Calculated properties

Crystal & Space group & Theory & Result \\
\hline
GaAl3Sb4 & P-43m, cubic & r²SCAN+rVV10 & heat capacity per unit mass at 300 K 0.289 kJ/(kg K) \\
β-bismuth orthoniobate & - & r²SCAN & average on-site force constant of Bi 181 N/m; average on-site force constant of Nb 488 N/m; average on-site force constant of O 189 N/m \\
Ir6Sn5B2 & P-62m, hexagonal & r²SCAN & average vibrational frequency of the iridium atoms 128 cm-1; average vibrational frequency of the tin atoms 138 cm-1; average vibrational frequency of the boron atoms 527 cm-1 \\
cubic pyrochlore yttrium digermanate & - & r²SCAN & α_e 1.50; polaron binding energy for electrons 113 meV; polaronic electron mass 0.45 m₀; average ħω_LO 74 meV \\